harmonic transition-state theory on rev-vdW-DF2 run on CH3N(CH2)CHCHN(CH2)CH2(ads) → CH3N(CH)CHCHN(CH2)CH2(ads) + H(ads) on Ni-terminated δ-Ni2Si(100) (axes b < a < c) (remark: this method missed its lab check on barriers) finished: log10 of the forward rate constant in s⁻¹ (200 °C) = 4.7, log10 of the forward rate constant in s⁻¹ (300 °C) = 6.1, log10 of the forward rate constant in s⁻¹ (400 °C) = 7.1, log10 of the backward rate constant in s⁻¹ (300 °C, per site at unit coverages) = 9.0
r²SCAN-D4//ωB97X-D3(BJ) run on gas-phase dissociative electron attachment e⁻ + Mo(dmae)2 → Mo(dmae)⁻ (rearranged) + dmae, dmae: 2-dimethylaminoethoxo (remark: not checked against measurements; a ground state's spin is unsure) finished: thermochemical threshold energy at 0 K = 4.40 eV
LAK + Landauer transport run on interstitial C impurity in the Σ23 (5 -14 3)/(-5 -13 6) asymmetric boundary of bcc Mo, misorientation angle 40.5°, MLIP stability rank 78/82 (rank 1 most stable), solute coverage 0.66 atoms/nm² (remark: the same calculation in r2SCAN missed its lab check on pure metals' clean boundaries) finished: specific resistance added to the clean boundary's = 0.111 fΩ m², specific resistance = 1.09 fΩ m², mean electron reflection probability (incident from the (5 -14 3) grain) = 56.4 %, mean electron reflection probability (incident from the (-5 -13 6) grain) = 55.6 %, Landauer conductance per area = 0.5157 ×10¹⁵ S/m²
transition-state theory on r²SCAN+rVV10 run on single Mo atom adsorbed on the Cu(110) surface at a biaxial tensile strain of 1.5% (remark: not checked against measurements; the adatom is metastable, as it's lower once it enters or rearranges the surface) finished: rate per path of hopping in the second easiest direction (25 °C) = 6.8e-10 s⁻¹, rate per path of hopping in the second easiest direction (100 °C) = 1.5e-05 s⁻¹, rate per path of hopping in the second easiest direction (250 °C) = 1.4 s⁻¹, rate per path of hopping in the second easiest direction (400 °C) = 790 s⁻¹